Computed values

According to r2SCAN shifted to the HSE06 gap, NaSr3IrO6 in R-3c has a computed offset of the absorption onset above the band gap of 0.05 eV, a threshold energy for direct absorption of 10 per micrometer of 1.44 eV and an ideal solar conversion efficiency of a 0.5 micron thick PV cell without phonon-assisted absorption of 30.2 %.